Relaxed structures from a DFT study of the reaction CH3* + H* → CH4(g) (recombinative desorption) at facing atoms of two dimer rows (Si-CH3 and Ge-H) on otherwise H-covered Si(001)-2×1

They can include metastable forms, forms that only their symmetry keeps from distorting, and reference structures, such as a clean host or a free molecule. Many lattices were held, and may come from another functional. Learned potentials proposed many of the starting structures, and made any amorphous part.

A slab (1 C, 1 Ge, 50 H and 111 Si atoms), relaxed in r2SCAN+rVV10 with the first 64 atoms held:
163
Lattice="15.3748 0 0 0 15.3748 0 0 0 25" pbc="T T F"
H 1.922 0.789 6
H 5.766 0.789 6
H 9.609 0.789 6
H 13.453 0.789 6
H 1.922 3.055 6
H 5.766 3.055 6
H 9.609 3.055 6
H 13.453 3.055 6
H 1.922 4.633 6
H 5.766 4.633 6
H 9.609 4.633 6
H 13.453 4.633 6
H 1.922 6.899 6
H 5.766 6.899 6
H 9.609 6.899 6
H 13.453 6.899 6
H 1.922 8.476 6
H 5.766 8.476 6
H 9.609 8.476 6
H 13.453 8.476 6
H 1.922 10.742 6
H 5.766 10.742 6
H 9.609 10.742 6
H 13.453 10.742 6
H 1.922 12.32 6
H 5.766 12.32 6
H 9.609 12.32 6
H 13.453 12.32 6
H 1.922 14.586 6
H 5.766 14.586 6
H 9.609 14.586 6
H 13.453 14.586 6
Si 1.922 1.922 6.968
Si 5.766 1.922 6.968
Si 9.609 1.922 6.968
Si 13.453 1.922 6.968
Si 1.922 5.766 6.968
Si 5.766 5.766 6.968
Si 9.609 5.766 6.968
Si 13.453 5.766 6.968
Si 1.922 9.609 6.968
Si 5.766 9.609 6.968
Si 9.609 9.609 6.968
Si 13.453 9.609 6.968
Si 1.922 13.453 6.968
Si 5.766 13.453 6.968
Si 9.609 13.453 6.968
Si 13.453 13.453 6.968
Si 0 1.922 8.327
Si 3.844 1.922 8.327
Si 7.687 1.922 8.327
Si 11.531 1.922 8.327
Si 0 5.766 8.327
Si 3.844 5.766 8.327
Si 7.687 5.766 8.327
Si 11.531 5.766 8.327
Si 0 9.609 8.327
Si 3.844 9.609 8.327
Si 7.687 9.609 8.327
Si 11.531 9.609 8.327
Si 0 13.453 8.327
Si 3.844 13.453 8.327
Si 7.687 13.453 8.327
Si 11.531 13.453 8.327
Si 3.876 0 9.682
Si 7.655 0 9.682
Si 11.563 0 9.682
Si 15.341 0 9.681
Si 3.876 3.844 9.683
Si 7.655 3.843 9.682
Si 11.563 3.843 9.682
Si 15.341 3.843 9.681
Si 3.877 7.687 9.682
Si 7.655 7.687 9.683
Si 11.565 7.687 9.682
Si 15.344 7.687 9.684
Si 3.876 11.531 9.683
Si 7.655 11.531 9.682
Si 11.563 11.531 9.682
Si 15.342 11.532 9.681
Si 1.92 0 10.952
Si 9.609 0 10.954
Si 1.92 3.844 10.954
Si 9.609 3.845 10.954
Si 1.924 7.687 10.957
Si 9.611 7.687 10.952
Si 1.92 11.53 10.954
Si 9.609 11.53 10.954
Si 5.766 0 11.121
Si 13.452 0 11.122
Si 5.766 3.843 11.121
Si 13.452 3.843 11.12
Si 5.765 7.687 11.123
Si 13.454 7.687 11.122
Si 5.766 11.531 11.121
Si 13.452 11.531 11.12
Si 1.92 1.921 12.267
Si 9.608 1.922 12.268
Si 1.924 5.764 12.271
Si 9.612 5.767 12.267
Si 1.924 9.61 12.272
Si 9.612 9.608 12.267
Si 1.92 13.454 12.266
Si 9.609 13.452 12.267
Si 5.766 1.921 12.522
Si 13.451 1.922 12.522
Si 5.772 5.764 12.523
Si 13.454 5.763 12.521
Si 5.772 9.611 12.522
Si 13.454 9.611 12.521
Si 5.766 13.454 12.522
Si 13.451 13.452 12.522
Si 0.108 1.921 13.76
Si 3.733 1.916 13.757
Si 7.796 1.923 13.76
Si 11.42 1.923 13.761
Si 3.74 5.744 13.757
Si 0.108 5.762 13.761
Si 7.803 5.778 13.762
Si 11.424 5.768 13.759
Si 0.108 9.612 13.761
Si 3.74 9.631 13.757
Si 7.803 9.597 13.761
Si 11.424 9.608 13.76
Si 0.108 13.453 13.76
Si 3.733 13.459 13.757
Si 7.796 13.452 13.76
Si 11.42 13.453 13.761
Si 0.716 0 14.978
Si 3.124 0 14.977
Si 8.404 0 14.978
Si 10.812 0 14.978
Si 0.719 3.841 14.979
Si 3.127 3.832 14.978
Si 8.405 3.848 14.972
Si 10.813 3.846 14.976
Si 0.681 7.687 14.985
Ge 3.127 7.687 15.015
Si 8.396 7.687 15.013
Si 10.808 7.688 14.973
Si 0.719 11.534 14.98
Si 3.127 11.543 14.978
Si 8.405 11.527 14.972
Si 10.813 11.529 14.977
H 0.183 0 16.372
H 3.659 0 16.371
H 7.871 0 16.372
H 11.345 0 16.373
H 0.186 3.839 16.374
H 3.662 3.834 16.371
H 7.875 3.843 16.369
H 11.343 3.847 16.372
H 0.139 7.687 16.376
H 11.348 7.688 16.367
H 0.186 11.535 16.374
H 3.662 11.542 16.372
H 7.875 11.531 16.369
H 11.343 11.529 16.373
H 3.677 7.687 16.453
H 6.622 7.687 16.753
C 7.716 7.688 16.77
H 8.051 6.802 17.317
H 8.049 8.576 17.315

A slab (1 C, 1 Ge, 50 H and 111 Si atoms), relaxed in r2SCAN+rVV10 with the first 64 atoms held:
163
Lattice="15.3748 0 0 0 15.3748 0 0 0 25" pbc="T T F"
H 1.922 0.789 6
H 5.766 0.789 6
H 9.609 0.789 6
H 13.453 0.789 6
H 1.922 3.055 6
H 5.766 3.055 6
H 9.609 3.055 6
H 13.453 3.055 6
H 1.922 4.633 6
H 5.766 4.633 6
H 9.609 4.633 6
H 13.453 4.633 6
H 1.922 6.899 6
H 5.766 6.899 6
H 9.609 6.899 6
H 13.453 6.899 6
H 1.922 8.476 6
H 5.766 8.476 6
H 9.609 8.476 6
H 13.453 8.476 6
H 1.922 10.742 6
H 5.766 10.742 6
H 9.609 10.742 6
H 13.453 10.742 6
H 1.922 12.32 6
H 5.766 12.32 6
H 9.609 12.32 6
H 13.453 12.32 6
H 1.922 14.586 6
H 5.766 14.586 6
H 9.609 14.586 6
H 13.453 14.586 6
Si 1.922 1.922 6.968
Si 5.766 1.922 6.968
Si 9.609 1.922 6.968
Si 13.453 1.922 6.968
Si 1.922 5.766 6.968
Si 5.766 5.766 6.968
Si 9.609 5.766 6.968
Si 13.453 5.766 6.968
Si 1.922 9.609 6.968
Si 5.766 9.609 6.968
Si 9.609 9.609 6.968
Si 13.453 9.609 6.968
Si 1.922 13.453 6.968
Si 5.766 13.453 6.968
Si 9.609 13.453 6.968
Si 13.453 13.453 6.968
Si 0 1.922 8.327
Si 3.844 1.922 8.327
Si 7.687 1.922 8.327
Si 11.531 1.922 8.327
Si 0 5.766 8.327
Si 3.844 5.766 8.327
Si 7.687 5.766 8.327
Si 11.531 5.766 8.327
Si 0 9.609 8.327
Si 3.844 9.609 8.327
Si 7.687 9.609 8.327
Si 11.531 9.609 8.327
Si 0 13.453 8.327
Si 3.844 13.453 8.327
Si 7.687 13.453 8.327
Si 11.531 13.453 8.327
Si 3.876 0 9.681
Si 7.655 0 9.681
Si 11.564 0 9.681
Si 15.341 0 9.681
Si 3.875 3.844 9.684
Si 7.657 3.843 9.682
Si 11.564 3.843 9.68
Si 15.342 3.844 9.682
Si 3.877 7.687 9.683
Si 7.655 7.687 9.683
Si 11.563 7.687 9.685
Si 15.345 7.687 9.686
Si 3.874 11.53 9.683
Si 7.656 11.532 9.681
Si 11.563 11.532 9.68
Si 15.342 11.531 9.681
Si 1.92 0 10.95
Si 9.61 -0.001 10.952
Si 1.921 3.845 10.958
Si 9.611 3.842 10.954
Si 1.926 7.687 10.961
Si 9.607 7.686 10.959
Si 1.92 11.53 10.957
Si 9.61 11.531 10.954
Si 5.766 0 11.119
Si 13.453 0 11.122
Si 5.767 3.841 11.12
Si 13.452 3.84 11.118
Si 5.766 7.687 11.123
Si 13.454 7.687 11.124
Si 5.767 11.535 11.118
Si 13.452 11.535 11.117
Si 1.921 1.92 12.266
Si 9.611 1.92 12.266
Si 1.922 5.769 12.281
Si 9.612 5.765 12.274
Si 1.92 9.605 12.279
Si 9.612 9.607 12.272
Si 1.92 13.455 12.265
Si 9.61 13.453 12.266
Si 5.767 1.92 12.521
Si 13.454 1.921 12.522
Si 5.768 5.762 12.52
Si 13.453 5.758 12.519
Si 5.769 9.613 12.517
Si 13.452 9.616 12.518
Si 5.766 13.455 12.521
Si 13.453 13.453 12.522
Si 0.111 1.921 13.76
Si 3.735 1.915 13.756
Si 7.799 1.92 13.758
Si 11.422 1.92 13.759
Si 3.747 5.742 13.763
Si 0.102 5.761 13.765
Si 7.792 5.758 13.765
Si 11.428 5.761 13.762
Si 0.1 9.615 13.764
Si 3.748 9.636 13.758
Si 7.791 9.616 13.761
Si 11.427 9.613 13.761
Si 0.11 13.454 13.759
Si 3.734 13.461 13.755
Si 7.798 13.455 13.758
Si 11.421 13.453 13.759
Si 8.43 7.688 14.928
Si 0.719 0 14.978
Si 3.126 0.001 14.977
Si 8.406 0 14.977
Si 10.814 0 14.977
Si 0.723 3.84 14.981
Si 3.131 3.828 14.979
Si 8.406 3.837 14.98
Si 10.814 3.841 14.979
Si 0.666 7.688 14.984
Ge 3.12 7.691 15.006
Si 10.826 7.688 14.974
Si 0.72 11.535 14.979
Si 3.128 11.547 14.976
Si 8.406 11.536 14.978
Si 10.813 11.533 14.978
H 0.185 0 16.372
H 3.662 0.001 16.37
H 7.871 0 16.371
H 11.348 -0.001 16.371
H 0.19 3.835 16.375
H 3.667 3.824 16.372
H 7.874 3.83 16.374
H 11.348 3.838 16.372
H 0.122 7.688 16.373
H 11.355 7.688 16.369
H 0.189 11.539 16.373
H 3.664 11.547 16.369
H 7.872 11.537 16.372
H 11.346 11.535 16.372
H 5.831 5.998 16.484
C 5.723 6.143 17.561
H 4.665 6.118 17.822
H 6.147 7.108 17.837
H 6.251 5.347 18.086
